Formula, Space group, System, Theory, Remark, Surface energy per unit area [J/m²]
(100)-oriented AgZnGaSe₃ surface, C222₁, -, r²SCAN, -, 0.43
(111)-oriented spinel ZnAl₂S₄ surface, -, -, r²SCAN, -, 0.72
(110)-oriented Ag₂HgGeTeSe₃ surface, Cm, -, r²SCAN+rVV10, -, 0.37
TaZn2, P63/mmc, (21-30) surface, r²SCAN, -, 2.22
Dy₂O₂(CO₃), Cmcm, (100) face, r²SCAN, -, 0.81
(110)-oriented Fe₅Co₄Ge surface, C2/m, -, r²SCAN, -, 2.55
(011)-oriented Ag₂SnTeS₂ surface, Imm2, -, r²SCAN, may be polar, 0.43
(102)-oriented TlCu₄S₃ surface, P4/mmm, -, r²SCAN, -, 0.26
(100)-oriented Rb₂MgTe₂ surface, Ibam, -, r²SCAN+rVV10, -, 0.30
(20-1)-oriented Co₁₉Si₈B₄ surface, C2, -, r²SCAN, -, 2.52
(112)-oriented BaNiIn₂ surface, Cmcm, spin polarisation off, r²SCAN, -, 0.69
(2-1-11)-oriented Ti₆ON₂ surface, P-31m, -, r²SCAN, -, 1.88